Relaxed structures from a DFT study of Zr on In's site in InAl3As4 (P-43m)

They can include metastable forms and reference structures, such as a clean host or a free molecule. Learned potentials proposed many of the starting structures, and made any amorphous part.

A periodic cell (Al18As24In5Zr, charge -2, net moment 1 μB), relaxed in HSE06:
48
Lattice="-5.7807 -5.7807 5.7807 -5.7807 5.7807 5.7807 -5.7807 0 -11.5614" pbc="T T T"
Al -8.612 -0.022 -8.726
As -7.232 1.447 -7.28
Al -9.054 -3.386 -6.164
Al -8.622 2.793 -5.782
In -11.597 -0.097 -5.704
In -5.815 -0.093 -5.72
As -7.418 -1.639 -4.389
As -12.911 4.42 -4.425
As -10.021 1.461 -4.285
As -10.06 -4.223 -4.054
Al -11.466 2.994 -3.002
Al -11.664 -2.8 -2.874
Al -5.819 -2.807 -2.944
Al -8.611 -0.056 -2.936
Al -2.866 0.041 -2.886
Al -14.855 0.405 -2.352
As -12.86 1.599 -1.572
As -7.208 -4.248 -1.472
As -10.062 -1.482 -1.507
As -4.243 -1.504 -1.544
As -7.271 1.512 -1.542
As -9.998 4.306 -1.495
Zr -16.968 0.186 -0.186
In -5.756 -0.001 -0.059
Al -8.68 -2.877 -0.026
In -11.523 0.044 -0.002
Al -8.638 2.896 -0.01
As -7.318 -1.444 1.446
As -4.245 1.476 1.446
As -10.057 -4.279 1.477
As -13.063 -1.476 1.474
As -10.046 1.551 1.521
As -7.251 4.283 1.511
Al -5.81 -2.827 2.846
Al -11.548 -2.868 2.866
Al -14.386 0.035 2.946
Al -8.683 0.019 2.89
Al -5.799 2.775 2.856
As -7.257 -4.226 4.25
As -4.292 -1.463 4.219
As -10.041 -1.507 4.279
As -7.28 1.453 4.308
As -4.276 4.035 4.261
Al -8.598 -2.847 5.817
In -11.49 0.02 5.818
Al -8.594 2.951 5.785
As -10.038 1.605 7.272
As -7.45 -1.376 7.432

A periodic cell (Al18As24In5Zr, charge +1), relaxed in DD-RSH-CAM with forces of up to 0.17 eV/Å left:
48
Lattice="-5.7807 -5.7807 5.7807 -5.7807 5.7807 5.7807 -5.7807 0 -11.5614" pbc="T T T"
As -7.287 1.51 -7.278
Zr -11.564 -5.762 -5.775
Al -8.651 -2.874 -5.806
In -5.776 -0.001 -5.777
Al -8.663 2.887 -5.757
As -10.066 -4.278 -4.287
As -7.285 -1.51 -4.278
As -10.052 1.499 -4.277
Al -11.583 -2.873 -2.878
Al -8.666 -0.005 -2.893
Al -2.902 -0.016 -2.905
Al -11.53 2.886 -2.884
Al -5.782 2.883 -2.889
As -7.288 -4.273 -1.514
As -10.047 -1.514 -1.513
As -4.281 -1.505 -1.512
As -13.055 1.511 -1.513
As -7.288 1.502 -1.509
As -10.049 4.28 -1.502
Al -8.668 -2.898 -0.003
In -11.546 -0.002 -0.007
In -5.788 -0.003 -0.004
Al -8.669 2.884 -0.003
As -10.051 -4.272 1.506
As -13.055 -1.502 1.502
As -7.289 -1.51 1.505
As -10.05 1.503 1.504
As -4.286 1.511 1.507
As -7.289 4.282 1.493
Al -5.758 -2.873 2.871
Al -14.436 -0.016 2.897
Al -8.672 -0.005 2.886
Al -2.9 0.026 2.898
Al -11.56 2.883 2.881
Al -5.811 2.889 2.877
As -7.272 -4.28 4.283
As -10.051 -1.514 4.269
As -4.268 -1.496 4.268
As -7.287 1.5 4.269
As -4.299 4.296 4.295
Al -8.687 -2.874 5.801
In -11.559 -0.003 5.766
In -5.779 0.007 5.776
Al -8.679 2.883 5.753
As -7.29 -1.492 7.287
As -10.055 1.507 7.275
As -7.269 4.288 7.267
Al -8.661 0.026 8.659

A periodic cell (Al18As24In5Zr, charge -1, net moment 2 μB), relaxed in DD-RSH-CAM with forces of up to 0.12 eV/Å left:
48
Lattice="-5.7807 -5.7807 5.7807 -5.7807 5.7807 5.7807 -5.7807 0 -11.5614" pbc="T T T"
As -10.058 -1.503 -7.282
As -7.275 1.495 -7.3
Zr -11.567 -5.767 -5.773
Al -8.672 -2.89 -5.769
In -5.764 -0.002 -5.811
Al -8.678 2.887 -5.818
As -10.038 -4.266 -4.269
As -7.272 -1.488 -4.287
As -10.051 1.511 -4.279
Al -11.545 -2.892 -2.909
Al -5.78 -2.876 -2.887
Al -14.449 -0.021 -2.887
Al -8.671 0.004 -2.898
Al -2.89 0.023 -2.898
Al -11.586 2.882 -2.896
As -7.281 -4.265 -1.495
As -10.064 -1.493 -1.505
As -4.252 -1.516 -1.513
As -13.066 1.492 -1.491
As -7.284 1.516 -1.517
As -10.043 4.262 -1.527
Al -8.668 -2.87 -0.003
In -11.567 -0.004 0.019
In -5.768 -0.003 -0.028
Al -8.669 2.898 -0.002
As -10.06 -4.265 1.485
As -13.084 -1.516 1.505
As -7.274 -1.487 1.497
As -1.513 -1.513 1.513
As -10.055 1.515 1.511
As -4.277 1.493 1.487
As -7.292 4.267 1.516
Al -11.56 -2.878 2.88
Al -5.795 -2.893 2.899
Al -14.448 0.022 2.886
Al -8.668 0.005 2.893
Al -2.891 -0.019 2.883
Al -5.755 2.887 2.892
As -7.299 -4.27 4.261
As -10.063 -1.494 4.281
As -7.287 1.511 4.275
Al -8.664 -2.894 5.763
In -11.571 0 5.796
In -5.777 0.004 5.776
Al -8.666 2.882 5.811
As -7.279 -1.5 7.272
As -10.065 1.492 7.298
As -10.057 -1.502 10.051

A periodic cell (Al18As24In5Zr, net moment 1 μB), relaxed in DD-RSH-CAM:
48
Lattice="-5.7807 -5.7807 5.7807 -5.7807 5.7807 5.7807 -5.7807 0 -11.5614" pbc="T T T"
As -7.262 1.493 -7.298
As -10.057 4.253 -7.275
Al -8.644 -2.861 -5.789
In -5.751 0.004 -5.791
Al -8.653 2.868 -5.793
As -10.042 -4.245 -4.294
As -7.264 -1.483 -4.283
As -10.047 1.498 -4.28
Al -11.557 -2.876 -2.894
Al -5.778 -2.885 -2.9
Al -8.663 0.003 -2.894
Al -2.889 0.006 -2.885
Al -11.555 2.878 -2.892
As -7.293 -4.265 -1.517
As -10.05 -1.496 -1.507
As -4.27 -1.513 -1.508
As -13.064 1.504 -1.505
As -7.282 1.509 -1.506
As -10.044 4.274 -1.52
Al -8.67 -2.884 -0.004
In -11.561 -0.002 -0.002
In -5.774 -0.001 -0.011
Al -8.669 2.894 -0.004
As -10.048 -4.265 1.507
As -13.067 -1.51 1.497
As -7.287 -1.494 1.495
As -10.057 1.51 1.497
As -4.276 1.505 1.498
As -7.293 4.278 1.51
Al -11.563 -2.885 2.889
Al -5.785 -2.877 2.883
Al -14.45 0.005 2.875
Al -8.676 0.003 2.883
Al -2.884 0.001 2.881
Al -5.786 2.881 2.884
As -7.298 -4.246 4.287
As -10.073 -1.485 4.271
As -4.269 -1.495 4.266
As -7.293 1.498 4.271
Zr -5.784 -5.771 5.783
Al -8.695 -2.861 5.78
In -11.586 0.003 5.776
In -5.779 0.002 5.775
Al -8.688 2.864 5.786
As -7.291 -1.492 7.286
As -10.081 1.49 7.291
As -7.29 4.249 7.274
Al -8.678 0.001 8.674

A periodic cell (Al18As24In5Zr, charge -3, net moment 2 μB), relaxed in DD-RSH-CAM:
48
Lattice="-5.7807 -5.7807 5.7807 -5.7807 5.7807 5.7807 -5.7807 0 -11.5614" pbc="T T T"
Al -8.574 -0.007 -8.75
As -7.214 1.456 -7.283
As -10.008 4.021 -7.312
Al -9.2 -3.442 -6.205
Al -8.631 2.776 -5.777
In -11.581 -0.111 -5.714
In -5.821 -0.098 -5.712
As -7.42 -1.637 -4.369
As -12.87 4.442 -4.443
As -10.022 1.449 -4.265
As -10.03 -4.241 -4.051
Al -11.486 2.981 -2.989
Al -11.63 -2.817 -2.905
Al -5.822 -2.801 -2.934
Al -8.6 -0.057 -2.916
Al -2.876 0.05 -2.899
Al -14.951 0.408 -2.331
As -12.926 1.612 -1.576
As -7.218 -4.247 -1.463
As -10.067 -1.472 -1.495
As -4.229 -1.507 -1.547
As -7.267 1.52 -1.525
As -10 4.28 -1.476
Zr -16.992 0.222 -0.244
In -5.749 -0.009 -0.051
Al -8.676 -2.859 -0.015
In -11.567 0.06 -0.015
Al -8.636 2.891 0.015
As -4.231 1.485 1.437
As -10.063 -4.269 1.469
As -13.074 -1.483 1.484
As -7.292 -1.461 1.469
As -10.056 1.541 1.529
As -7.244 4.282 1.527
Al -11.549 -2.862 2.868
Al -5.766 -2.868 2.883
Al -8.675 0.012 2.888
Al -5.764 2.784 2.871
Al -14.404 0.026 2.966
As -7.3 -4.209 4.225
As -4.262 -1.435 4.192
As -10.045 -1.498 4.28
As -7.266 1.453 4.299
Al -8.585 -2.833 5.81
In -11.495 0.03 5.825
Al -8.556 2.969 5.777
As -10.009 1.615 7.244
As -7.428 -1.386 7.422

A periodic cell (Al18As24In5Zr, charge -2, net moment 1 μB), relaxed in DD-RSH-CAM:
48
Lattice="-5.7807 -5.7807 5.7807 -5.7807 5.7807 5.7807 -5.7807 0 -11.5614" pbc="T T T"
Al -8.612 -0.022 -8.727
As -7.232 1.448 -7.282
Al -9.052 -3.384 -6.163
Al -8.621 2.791 -5.782
In -11.598 -0.098 -5.702
In -5.816 -0.096 -5.719
As -7.426 -1.646 -4.391
As -12.908 4.426 -4.43
As -10.019 1.462 -4.284
As -10.062 -4.225 -4.052
Al -11.464 2.998 -3.006
Al -11.667 -2.797 -2.874
Al -5.821 -2.807 -2.946
Al -8.611 -0.058 -2.937
Al -2.865 0.041 -2.885
Al -14.85 0.401 -2.354
As -12.86 1.604 -1.577
As -7.207 -4.247 -1.472
As -10.061 -1.484 -1.509
As -4.242 -1.507 -1.548
As -7.273 1.512 -1.545
As -9.996 4.304 -1.497
Zr -16.968 0.189 -0.185
In -5.756 -0.001 -0.06
Al -8.681 -2.878 -0.026
In -11.524 0.045 -0.003
Al -8.637 2.896 -0.011
As -7.321 -1.445 1.448
As -4.243 1.478 1.448
As -10.057 -4.279 1.478
As -13.065 -1.477 1.474
As -10.045 1.554 1.522
As -7.252 4.281 1.512
Al -5.81 -2.826 2.845
Al -11.548 -2.868 2.865
Al -14.384 0.035 2.948
Al -8.685 0.019 2.89
Al -5.8 2.773 2.857
As -4.29 -1.464 4.218
As -7.255 -4.226 4.252
As -10.039 -1.511 4.277
As -7.282 1.452 4.308
As -4.279 4.035 4.264
Al -8.597 -2.846 5.819
In -11.487 0.02 5.82
Al -8.593 2.953 5.784
As -10.034 1.608 7.275
As -7.458 -1.374 7.439
